First-principles data

## the second transition state in the aqueous cleavage of the Ge-O bond of Ge(OH)3-OSiH3 (a cluster model of SiGe's oxide) by HF2⁻, 3 further explicit waters, etchant at 1 mol/L, associative path; at this point: Ge-O breaks and H transfer
ωB97M-V/SMD//B3LYP-D4 results
WBI(Ge–O_leaving): 0.08
IAO-derived charge of the germanium center: 1.81 e
leaving-oxygen IAO charge: -0.92 e

## third transition state in the aqueous cleavage of the Ge-O bond of GeF3-OSiH3 (a cluster model of SiGe's oxide) by HCl, 3 further explicit waters, etchant at 1 mol/L, its parts already together, associative path; at this point: H transfer
ωB97M-V/SMD//B3LYP-D4 results
WBI(Ge–O_leaving): 0.48
IAO-derived charge of the germanium center: 1.69 e
leaving-oxygen IAO charge: -0.88 e

## first transition state in the aqueous cleavage of the Ge-O bond of GeCl3-OGeH3 (a cluster model of GeO2) by acid hydrolysis with H3O⁺, 3 further explicit waters, etchant at 1 mol/L, associative path; at this point: Ge-O forms
ωB97M-V/SMD//B3LYP-D4 results
WBI(Ge–O_leaving): 0.77
IAO-derived charge of the germanium center: 1.24 e
leaving-oxygen IAO charge: -0.88 e
WBI(Ge–O, forming): 0.17

## the intermediate in the aqueous cleavage of the Ge-O bond of GeH3-OH by F⁻, 3 further explicit waters, etchant at 1 mol/L, associative path; at this point: adduct
ωB97M-V/SMD//B3LYP-D4 results
WBI(Ge–O_leaving): 0.64
IAO-derived charge of the germanium center: 0.82 e
leaving-oxygen IAO charge: -0.94 e
Ge–F Wiberg index for the newly created bond: 0.15